First-principles data

Calculations on TlGaF6 (R-3) with PBEsol, with faces that PET-OMat relaxed and DFT didn't yield a formation energy of a 5 nm particle, from slabs that a learned potential alone relaxed of -2.146 eV per atom.
With r2SCAN, with faces that PET-OMat relaxed and DFT didn't, we obtain for TiSiS (P4/nmm) a formation energy of a 5 nm particle, from slabs that a learned potential alone relaxed of -0.978 eV per atom.
Calculations on CaUO4 (R-3m) with r2SCAN, with faces that PET-OMat relaxed and DFT didn't yield a formation energy of a 5 nm particle, from slabs that a learned potential alone relaxed of -3.409 eV per atom.
With r2SCAN, with faces that PET-OMat relaxed and DFT didn't, we obtain for defect chalcopyrite CdAl2S4 (I-4) a formation energy of a 5 nm particle, from slabs that a learned potential alone relaxed of -1.066 eV per atom.